First-principles data

We ran DFT (r2SCAN) on trigonal Mn2Co3As [P-3m1] and found that its elastic shear modulus is 100 GPa and its elastic modulus is 258 GPa. When tetragonal VW2O6 [P4_2/mnm] is calculated with DFT (r2SCAN), the elastic shear modulus is 128 GPa and the elastic modulus is 332 GPa. When orthorhombic nickel gallate [Imma] is calculated with r2SCAN+U, the elastic shear modulus is 94 GPa and the elastic modulus is 245 GPa. We ran DFT (r2SCAN) on Pt2Si3 [P-6m2] and found that its elastic shear modulus is 45 GPa and its elastic modulus is 123 GPa. When tetragonal Mg7Co2O9 [I4/mmm] is calculated with r2SCAN+U, the elastic shear modulus is 121 GPa and the elastic modulus is 294 GPa. When tetragonal Mg30CdFeO32 [P4/mmm] is calculated with r2SCAN+U, the elastic shear modulus is 126 GPa and the elastic modulus is 303 GPa. When cubic LaZr3N4 [Pm-3m] is calculated with DFT (r2SCAN), the elastic shear modulus is 130 GPa and the elastic modulus is 324 GPa. When rhombohedral NaBa3BiO6 [R-3c] is calculated with DFT (PBEsol), the elastic shear modulus is 39 GPa and the elastic modulus is 102 GPa. When monoclinic AlWO4 [P2_1/c] is calculated with r2SCAN+U, the elastic shear modulus is 133 GPa and the elastic modulus is 338 GPa. We ran DFT (r2SCAN) on Sc2GaAlTe6 [Cm] and found that its elastic shear modulus is 21 GPa and its elastic modulus is 55 GPa. We ran DFT (r2SCAN) on Ti2V4O13 [C2/m] and found that its elastic shear modulus is 73 GPa and its elastic modulus is 192 GPa. When rhombohedral Mo3Te3I [R-3] is calculated with DFT (r2SCAN), the elastic shear modulus is 16 GPa and the elastic modulus is 41 GPa. We ran DFT (r2SCAN) on trigonal NaNb4C3S2 [P-3m1] and found that its elastic shear modulus is 108 GPa and its elastic modulus is 267 GPa. When Zn3N2 [R-3m] is calculated with DFT (r2SCAN), the elastic shear modulus is 28 GPa and the elastic modulus is 79 GPa. We ran r2SCAN+rVV10 on hexagonal InNb3O6 [P-62m] and found that its elastic shear modulus is 40 GPa and its elastic modulus is 102 GPa. When trigonal Mg2Ti3N2 [P-3m1] is calculated with DFT (r2SCAN), the elastic shear modulus is 72 GPa and the elastic modulus is 177 GPa.